| Crystal | Symmetry | Functional | Result |
|---|---|---|---|
| BiPtBa | No. 187 | Meep, on r2SCAN | wire-grid extinction ratio at 365 nm 22.6 dB; wire-grid transmittance at 365 nm 66 % |
| TiCaF$_5$ | No. 15 | derived from displacements and Berry phases for the dielectric response (r2SCAN+U) | lowest polar vibration 115 cm⁻¹ |